First-principles data

LaYAl2 (P4/mmm), (110) surface, 15.5 Å film by DFT-LDA (remark: doubtful: it includes the strain energy of another functional's geometry) → surface energy per unit area 1.21 J/m²
Mg3Y2Si3N8 (Pm) by r²SCAN → cell parameter a 4.821 angstrom, lattice parameter b 6.539 angstrom, c lattice constant 6.139 angstrom
CsCl-type cobalt monosilicide (Pm-3m), Al replacing Co, 1 in 16 by N12 (remark: doubtful) → ΔE_sub 2.21 eV
BaZn2GeSi (I4mm), neutral Zn on the Si site, 25-atom cell, from the pure elements by r²SCAN+SOC → E_form 0.23 eV
ZnIn2VO6 (P1), F replacing O (site 3 of 6), 1 in 18 by HSE → ΔV/V (per-atom volumes) 1.109 %
Cs2LiFeCl6 (Fm-3m), (110) surface, 10.6 Å film by HSE (remark: not the ground state) → largest local magnetic moment (spin contribution) 4.187 Bohr magnetons
Ba2TaN3 (C2/c), (001) surface, 6.6 Å film by HSE → surface energy per unit area 0.69 J/m²
SrV2O5 (P21/m), Na replacing Sr, 1 in 4 by HSE → theoretical energy separation between the highest filled and lowest empty states 0.000 eV
Sc6IrTe2 (P-62m) by r²SCAN → mean atomic volume 22.2 A^3/atom
Ti2Nb4N3 (Cm), Hf replacing Nb (site 3 of 3), 1 in 12 by PET-OMat-S (machine-learned potential) → ΔE_sub -0.54 eV
Ti3Pd5 (P4/mmm), Li replacing Ti (next to 9 Pd and 5 Ti), 1 in 12 by GGA-PBEsol → ΔE_sub 0.66 eV
TiMo7 (P4/mmm), neutral Ti on the Mo site (site 4 of 4), 32-atom cell by HSE → density of states within about 0.4 eV of the Fermi energy 0.451 states/eV per atom